Computed values

Cs2TaOCl5 (I4mm) was studied in DD-r²SCANH, where its calculated widest gap near the Fermi level equals 6.016 eV and its calculated gap between filled and empty levels equals 6.016 eV.

Within r²SCAN, Ti₆V₆MnCu₂ (Fmmm) is found to have a volume of 14.2 Å³/atom.

Within TM, the (110) surface of InGaAsSb (P4mm) (16.1 Å film) is found to have a density of states within about 0.2 eV of the Fermi level of 0.323 states/eV per atom.

The (11-20) surface of Be2Zn3Se5 (R3m) (5.8 Å film) was studied in vdW-DF2, where its electron affinity equals 4.03 eV.

Within HSE12s, the TaW₄Mo₄ (1 0 0) surface (I4/mmm) (9.5 Å thin film) is found to have a calculated band gap of 0.00 eV.

A (112̄0)-oriented slab of LaAg₂Zn (around 11 Å in thickness, indices relative to the ordered structure's axes, outermost Ag exchanged for Li) was studied in GGA-PBEsol, where its density of states within about 0.2 eV of the Fermi level equals 0.951 states/eV per atom.

Pb₂CdSSe₂ (Imm2) was studied in PET-OMat-S (machine-learned potential), where its formation energy equals -0.52 eV/atom.

Within DFT-LDA, chlorine replacing selenium (site 1 of 4) in CdZn₅S₂Se₄ (P3m1) (site fraction 1/12) (remark: doubtful: it includes the strain energy of another functional's geometry) is found to have a substitution energy of 0.99 eV.

A (110)-oriented slab of Pt₄Pd₅Zn₄ (around 14 Å in thickness, indices relative to the ordered structure's axes, outermost Pt exchanged for Au) was studied in HSE, where its work function equals 4.67 eV.

Within r²SCAN, the Y₂Ni₂Sn (1 0 0) surface (P4/mbm) (3.6 Å thin film) is found to have a mean distance to the nearest neighbour of 2.544 Å, a distance between the film's outermost nuclei of 2.475 Å and a shortest distance between two atoms of 2.460 Å.

Within r²SCAN, Sc8Ta (I4/mmm) is found to have a volume of 23.8 Å³/atom.

Within r²SCAN+rVV10, antimony replacing selenium (next to 1 Li and 3 Zn) in LiTlZnSe₂ (P3m1) (site fraction 1/12) (remark: doubtful: the moment doesn't fit the electron count, so bands are partly filled on this k-mesh) is found to have a net spin moment of the cell of 0.562 μB and a largest spin moment on one atom of 0.118 μB.

Within r²SCAN, the Zr₃FeCu (1 1 0) surface (C2/m) (9.1 Å thin film) is found to have a density of states within about 0.2 eV of the Fermi level of 0.944 states/eV per atom.

The (10-10) surface of Ir5Pd (P-3m1) (4.7 Å film) was studied in r²SCAN, where its mean distance to the nearest neighbour equals 2.580 Å, its distance between the film's outermost nuclei equals 3.351 Å and its shortest distance between two atoms equals 2.548 Å.

Cobalt replacing silver (next to 4 Ag, 5 Al and 4 Cu) in Ag₃CuAl₃ (I4mm) (site fraction 1/15) was studied in MACE-MPA-0 (machine-learned potential), where its substitution energy equals -0.17 eV.

Within r²SCAN+D3(BJ)-ATM, Ag substituting for Si in monoclinic Cu2SiS3 (Cc) (1 in 6) is found to have a substitution energy of 2.21 eV.